Relaxed structures from a DFT study of interstitial H near the interface of SiO2 on Si(001) under 1.5% biaxial tension

They can include metastable forms and reference structures, such as a clean host or a free molecule. Learned potentials proposed many of the starting structures, and made any amorphous part.

A periodic cell (H13O138Si266, charge -1), relaxed in HSE06:
417
Lattice="11.0519 11.0519 0 -11.0519 11.0519 0 0.5807 0.1501 29.684" pbc="T T T"
O -8.19 8.312 0.184
O 2.863 8.311 0.186
O -2.601 2.74 0.289
O -2.603 13.792 0.289
Si 1.705 7.208 0.629
Si -7.065 9.442 0.65
Si 1.703 18.262 0.627
Si -1.743 9.248 0.74
Si 3.987 9.442 0.652
Si -9.729 12.325 0.721
Si 1.324 12.322 0.719
Si -6.58 15.235 0.657
Si 4.471 15.236 0.656
Si -1.743 20.301 0.74
Si -3.455 7.497 0.79
Si -3.692 12.648 0.784
Si 7.361 12.649 0.784
Si -3.454 18.55 0.79
Si -1.481 3.813 0.872
Si -1.485 14.865 0.872
Si 2.888 5.508 1.865
Si -5.374 8.328 1.935
Si 5.679 8.328 1.937
Si 2.886 16.561 1.863
Si -2.6 5.594 1.98
Si 0.1 8.327 1.969
Si -8.186 11.061 1.986
Si 2.867 11.061 1.986
Si -2.601 16.647 1.982
Si 0.1 19.38 1.968
Si -2.619 11.008 2.077
Si 8.433 11.009 2.079
Si -5.291 13.86 2.055
Si 5.76 13.862 2.053
Si 0.067 2.64 2.164
Si 0.067 13.691 2.161
Si 1.523 4.141 3.296
Si -6.747 6.873 3.255
Si 4.306 6.872 3.257
Si -9.575 9.698 3.345
Si 1.476 9.698 3.345
Si -6.758 12.449 3.308
Si 4.295 12.45 3.308
Si 1.522 15.192 3.293
Si -3.971 4.224 3.386
Si -1.182 6.885 3.358
Si -4.093 9.711 3.379
Si 6.96 9.711 3.38
Si -3.971 15.275 3.387
Si -1.181 17.937 3.358
Si -1.264 12.333 3.489
Si 9.788 12.333 3.491
Si -8.147 8.273 4.614
Si 2.905 8.273 4.614
Si -2.626 2.775 4.717
Si 0.177 5.507 4.698
Si -5.404 5.551 4.698
Si -2.64 8.288 4.652
Si -5.424 11.089 4.723
Si 5.628 11.09 4.723
Si -8.146 13.826 4.658
Si -2.625 13.825 4.716
Si 2.905 13.828 4.657
Si -5.403 16.602 4.7
Si 0.179 16.559 4.696
Si -2.638 19.34 4.653
Si 0.145 11.009 4.785
Si 0.146 22.06 4.785
Si -1.217 4.133 6.04
Si -4.01 6.926 6.03
Si 1.551 6.906 6.015
Si -6.801 9.664 6.01
Si 4.251 9.664 6.009
Si -9.523 12.445 6.037
Si 1.528 12.446 6.036
Si -6.775 15.205 6.026
Si -1.214 15.184 6.037
Si 4.276 15.206 6.024
Si -4.008 17.977 6.029
Si 1.552 17.958 6.014
Si -1.272 9.636 6.059
Si -4.024 12.461 6.051
Si 7.028 12.462 6.052
Si -1.271 20.688 6.06
Si -2.615 16.57 7.35
Si 0.147 2.756 7.396
Si -2.62 5.522 7.354
Si 2.91 5.533 7.386
Si -5.401 8.309 7.37
Si 0.138 8.261 7.363
Si 5.652 8.307 7.368
Si -8.162 11.048 7.368
Si 2.888 11.049 7.366
Si -2.639 11.059 7.385
Si 8.415 11.06 7.384
Si -5.397 13.836 7.381
Si 0.148 13.809 7.398
Si 5.654 13.839 7.38
Si 2.912 16.587 7.386
Si 0.14 19.313 7.363
Si 1.53 4.14 8.724
Si -1.235 6.883 8.703
Si 4.29 6.921 8.732
Si -4.032 9.69 8.726
Si 1.501 9.664 8.701
Si 7.02 9.69 8.722
Si -6.783 12.444 8.692
Si -1.251 12.43 8.741
Si 4.269 12.444 8.689
Si 9.801 12.432 8.741
Si -3.993 15.206 8.711
Si 1.533 15.194 8.726
Si 7.053 15.207 8.715
Si -1.234 17.934 8.699
Si 4.29 17.974 8.737
Si 1.5 20.718 8.704
Si -2.635 8.269 10.017
Si 5.629 11.095 10.048
Si -2.631 19.321 10.011
Si 0.139 5.507 10.056
Si 2.883 8.306 10.065
Si 0.135 11.032 10.067
Si -5.423 11.094 10.054
Si -8.132 13.814 10.063
Si -2.639 13.824 10.085
Si 2.925 13.817 10.063
Si 8.414 13.827 10.084
Si -5.36 16.584 10.058
Si 0.143 16.564 10.057
Si 5.689 16.588 10.067
Si 2.886 19.363 10.069
Si 0.137 22.088 10.068
Si 1.538 1.373 11.392
Si -1.236 4.151 11.422
Si -3.979 6.909 11.414
Si 1.527 6.877 11.392
Si 7.067 6.916 11.401
Si -1.271 9.627 11.368
Si 9.776 9.633 11.362
Si -6.804 9.735 11.404
Si 4.249 9.731 11.393
Si 1.547 12.418 11.384
Si -4.073 12.471 11.425
Si 6.981 12.469 11.415
Si -6.733 15.202 11.398
Si -1.234 15.204 11.418
Si 4.322 15.197 11.411
Si 1.525 17.938 11.401
Si 8.345 11.005 12.648
Si 0.165 2.745 12.709
Si 2.954 5.521 12.731
Si 0.081 8.204 12.706
Si -5.395 8.34 12.667
Si 5.654 8.34 12.664
Si -2.707 11 12.654
Si 0.176 13.796 12.698
Si 2.959 16.584 12.738
Si 0.087 19.283 12.71
Si -2.604 5.532 12.797
Si -8.163 11.093 12.819
Si 2.892 11.085 12.811
Si -2.608 16.59 12.781
Si -5.414 13.868 12.852
Si 5.662 13.87 12.854
Si -1.296 12.38 13.884
Si 9.722 12.4 13.887
Si 1.56 4.132 14.043
Si 4.328 6.99 14.026
Si 1.462 9.577 13.983
Si 1.585 15.167 14.046
Si 4.341 18.041 14.043
Si 1.453 20.657 14.011
Si -4.061 9.663 14.078
Si 6.984 9.673 14.064
Si -1.215 6.866 14.19
Si -6.811 12.502 14.245
Si 4.269 12.486 14.222
Si 7.103 15.243 14.21
Si -3.984 15.274 14.184
Si -1.243 17.951 14.168
Si -0.015 10.912 15.207
Si 11.029 10.969 15.216
Si -2.53 13.761 15.326
Si 0.181 5.375 15.443
Si -2.675 8.3 15.45
Si 2.851 8.272 15.359
Si 8.37 8.33 15.448
Si 8.616 13.812 15.39
Si 0.225 16.513 15.398
Si 2.864 19.342 15.36
Si -5.211 5.828 15.473
Si 5.814 5.838 15.473
Si -5.381 11.068 15.482
Si 5.689 11.076 15.489
Si 3.016 3.044 15.591
Si 3.08 14.082 15.577
O 0.98 0.994 15.915
O 1.038 11.939 15.931
Si -0.781 14.742 16.569
Si 4.233 4.706 16.678
Si 1.773 6.62 16.684
Si -6.941 9.75 16.693
Si 4.102 9.752 16.672
Si -1.544 9.901 16.689
Si 9.514 9.928 16.691
Si -3.664 12.221 16.699
Si 7.415 12.258 16.691
Si 4.259 15.763 16.682
Si 1.808 17.699 16.702
Si -0.931 3.849 16.855
Si 0.695 2.167 17.031
O 2.246 2.722 17.041
Si 7.003 7.238 17.036
Si 0.825 13.096 17.04
O 2.339 13.693 17.039
Si -4.024 7.208 17.053
O 3.038 5.705 17.229
O -2.586 11.079 17.207
O 8.453 11.078 17.218
O 3.036 16.739 17.229
H -7.846 10.676 17.432
H 3.2 10.678 17.414
O -5.976 15.116 17.924
H -1.2 15.133 17.931
O 5.072 15.118 17.939
O 1.022 7.3 17.97
O -0.929 9.127 18
O -4.192 13.122 17.959
O 6.84 13.116 17.965
O 1.022 18.339 17.983
O -0.937 20.163 17.987
Si -5.544 8.645 18.169
Si 5.484 8.661 18.167
O 0.306 1.267 18.345
O 0.334 12.334 18.38
Si -4.654 14.522 18.628
O -3.423 15.593 18.648
O -3.447 4.528 18.726
Si -0.309 7.804 18.722
Si 6.388 14.508 18.653
O -1.401 17.611 18.723
Si -0.328 18.843 18.71
O -1.392 6.594 18.788
Si -2.943 6.075 18.916
Si -2.972 17.156 18.893
O -4.939 9.935 19.015
O 6.086 9.946 19.02
O -6.15 7.636 19.325
O 4.906 7.634 19.323
Si 0.059 1.24 19.924
Si 0.066 12.303 19.964
O -5.102 14.195 20.133
O 5.908 14.164 20.145
O 0.152 8.294 20.198
O 0.095 19.312 20.202
O -1.528 12.227 20.309
O 9.521 12.236 20.312
O 0.753 2.561 20.525
O -3.231 6.364 20.511
Si -5.246 10.521 20.497
Si 5.79 10.521 20.508
O -10.357 10.902 20.507
O -6.201 11.82 20.545
O 0.717 13.655 20.537
O -3.223 17.402 20.496
O 0.722 10.934 20.555
O 4.806 11.799 20.58
O 3.328 13.939 20.805
O -7.686 13.953 20.769
Si -6.356 7.786 20.926
Si 4.702 7.775 20.926
Si -6.203 13.381 20.981
Si 4.814 13.363 21.005
O 1.76 4.965 21.133
O -3.832 10.98 21.11
O 7.203 11.004 21.105
O 1.749 16.041 21.128
Si 0.034 20.623 21.149
O 3.178 7.33 21.248
Si 0.067 9.581 21.168
O 3.17 18.398 21.248
Si 1.907 3.337 21.33
O -6.001 9.329 21.315
O 5.06 9.313 21.327
Si -2.289 11.286 21.399
Si 8.751 11.298 21.393
Si 1.88 14.418 21.352
O -1.502 9.877 21.461
O 9.522 9.878 21.454
O -5.397 6.821 21.791
O 5.667 6.806 21.782
Si 2.442 6.123 22.038
Si -3.923 6.182 21.961
Si -3.909 17.231 21.956
Si 2.436 17.192 22.041
O -4.019 4.625 22.436
H -0.773 4.886 22.366
O -3.982 15.677 22.439
H -1.27 4.338 22.451
O -5.706 13.589 22.51
O 5.316 13.58 22.531
O 0.792 20.303 22.535
O 0.814 9.252 22.557
O -2.196 12.033 22.819
O 8.846 12.036 22.819
O 1.692 2.88 22.861
O 3.579 5.332 22.872
O 1.623 13.983 22.882
O 3.569 16.387 22.869
O 1.39 6.753 23.09
O -3.171 7.011 23.139
O 1.391 17.819 23.099
O -3.146 18.068 23.121
Si -4.747 14.576 23.362
Si 6.283 14.574 23.366
H 2.114 3.362 23.575
H 2.062 14.449 23.598
Si 0.709 8.096 23.678
Si 0.71 19.166 23.674
O -0.824 7.773 23.997
O -0.817 18.836 24.02
O -3.738 13.632 24.206
O 7.303 13.635 24.205
Si -2.829 12.289 24.268
Si 8.214 12.293 24.267
Si 4.021 5.182 24.401
O -5.657 15.397 24.421
O 5.378 15.397 24.43
Si 4.01 16.239 24.4
Si -2.284 7.311 24.456
Si -2.28 18.367 24.455
O -3.698 10.969 24.701
O 7.348 10.972 24.703
O 1.422 8.591 25.031
O 1.435 19.683 25.011
O 2.801 4.334 25.066
O 4.215 6.64 25.054
O 2.786 15.396 25.066
O 4.207 17.698 25.051
O -2.155 5.928 25.308
O -1.577 12.566 25.257
O 9.467 12.574 25.256
O -2.158 16.978 25.3
O -2.899 8.52 25.371
O 8.143 8.517 25.367
O -5.424 8.899 25.47
O 5.622 8.902 25.473
H -8.147 10.638 25.488
H 2.887 10.612 25.466
Si -4.001 9.684 25.658
Si 7.045 9.685 25.658
O 0.818 2.747 25.889
O 0.82 13.797 25.895
Si -6.349 7.735 26.142
Si 4.703 7.732 26.145
Si -8.811 9.492 26.119
Si 2.232 9.474 26.119
Si 2.097 3.632 26.34
Si 2.097 14.686 26.344
Si -0.68 2.278 26.355
Si -0.678 13.328 26.358
O -1.466 3.666 26.722
Si -1.891 5.241 26.748
O -7.663 8.489 26.736
O 3.387 8.482 26.74
O -1.467 14.715 26.717
Si -1.893 16.291 26.742
O -7.824 13.754 27.023
O 3.233 13.756 27.017
O -5.59 15.221 27.144
O 5.468 15.22 27.146
O -5.501 6.867 27.238
O 5.553 6.868 27.242
O 1.202 10.067 27.233
O -4.025 10.334 27.154
O 7.027 10.331 27.156
O 1.204 21.123 27.234
O 1.663 4.815 27.337
O 1.665 15.865 27.346
O -0.677 17.127 27.449
O -0.442 1.162 27.524
O -0.678 6.077 27.458
O -0.441 12.213 27.529
O -5.607 12.51 27.487
O 5.446 12.509 27.489
O -3.28 5.382 27.565
O -3.281 16.432 27.559
Si -6.376 13.916 27.722
Si 4.679 13.916 27.721
Si -4.871 16.528 27.809
Si 6.181 16.53 27.81
Si 0.228 10.898 28.233
Si 11.279 10.901 28.233
Si -4.801 11.29 28.209
Si 6.252 11.289 28.211
Si 0.621 5.578 28.299
Si 0.618 16.632 28.299
O -0.886 9.882 28.853
O 10.167 9.884 28.852
O 1.448 6.774 29.01
H -3.161 7.394 29.043
O -5.843 10.349 29.024
O 5.21 10.349 29.026
O 1.443 17.83 29.009
H -3.161 18.444 29.043
O -3.723 12.006 29.173
O 7.331 12.005 29.174
O -6.569 14.247 29.296
O 4.481 14.248 29.295
H 2.479 2.342 29.422
O 0.057 4.504 29.354
H 2.479 13.39 29.418
O 0.049 15.561 29.353
O -5.144 16.45 29.411
O 5.904 16.454 29.411
O -10.013 11.381 29.542
O 1.041 11.375 29.542
